Crystal; Symmetry; Case; Functional; Remark; Energy relative to the ferromagnetic start [meV per Co atom]
Co3Ga2SnGe; C2/c; NM calculation; HSE12s; doubtful: it includes the strain energy of another functional's geometry; 864.9